Calculated properties

Task: estimate the r²SCAN+rVV10 result for the reaction Hf-O + NH3 → Hf-NH2 + H-O of one molecule with one Hf-O bond in a-HfAl2O5 (at one 1.95 Å bond picked for a low transition state, with the attacked Hf bonded to 6 O, and the leaving O to 1 Al and 1 Hf at an angle of 161° to the bond, before the molecule comes) (remark: a learned potential made the glass).
Answer: Bader charge of the attacked Hf 2.63 e and Bader charge of the leaving O -1.45 e

Q: What does r²SCAN+rVV10 give for the reaction Hf-O + NH3 → Hf-NH2 + H-O of one molecule with one Hf-O bond in a-Hf2Si2O5N2 (at one 2.33 Å bond picked as typical, with the attacked Hf bonded to 5 O and 2 N, and the leaving O to 1 Si and 2 Hf at angles of 87° and 108° to the bond, in the product) (remark: a learned potential made the glass; other bonds change too; the attacked bond doesn't fully break)?
A: The Bader charge of the attacked Hf is 2.55 e, the Bader charge of the leaving O is -1.46 e, the Bader charge of the molecule's N is -1.42 e and the Bader charge of the transferred H is 0.66 e.